{"compound": "KTi2NbO6", "space_group": "C2/m", "method": "r2SCAN50", "calculated band gap [eV]": 4.14}
{"compound": "WMo5N3", "space_group": "P3m1", "system": "+2% (0001) biaxial strain", "method": "HSE06", "volume [Å³/atom]": 12.0}
{"compound": "ScInO3", "space_group": "P63/mmc", "method": "LDA", "electron effective mass [m_e]": 0.30}
{"compound": "ScZrFeGe2", "space_group": "C2/m", "method": "GAM", "formation energy [eV/atom]": -0.43}
{"compound": "Cd2Mn2SSe3", "space_group": "P1", "system": "-1.2% uniaxial strain parallel to [001]", "method": "r2SCAN", "lattice constant a [Å]": 4.205, "lattice constant b [Å]": 6.876, "lattice constant c [Å]": 7.190, "density [g/cm³]": 4.821, "mean distance to the nearest neighbour [Å]": 2.520, "shortest distance from S to its first shell of neighbours [Å]": 2.448}
{"compound": "Ga2AlAs3", "space_group": "I-4m2", "method": "r2SCAN", "volume [Å³/atom]": 22.8}
{"compound": "TaNb4", "space_group": "C2/m", "method": "MACE-MPA-0 (machine-learned potential)", "volume [Å³/atom]": 18.3}
{"compound": "NiW8", "space_group": "I4/mmm", "method": "LDA", "calculated band gap [eV]": 0.00}
{"compound": "Pt2Al3", "space_group": "P-3m1", "system": "+2% uniaxial strain parallel to [11-20]", "method": "HSE06", "calculated band gap [eV]": 0.00}
{"compound": "BaSrGe4O6", "space_group": "Amm2", "method": "SevenNet-l3i5 (machine-learned potential)", "formation energy [eV/atom]": -1.87}
{"compound": "MgHg2ZnTe4", "space_group": "P-4m2", "system": "-1% uniaxial strain parallel to [001]", "method": "PBEsol", "hole mass (harmonic mean over directions) [m_e]": 0.090, "energy relative to the unstrained cell [meV/atom]": 0.256, "uniaxial stress, positive in tension [GPa]": -0.249}
{"compound": "Li2MgCdN2", "space_group": "R3m", "system": "on the lattice of Li2MgZnN2", "method": "PBEsol", "electron effective mass [m_e]": 0.18}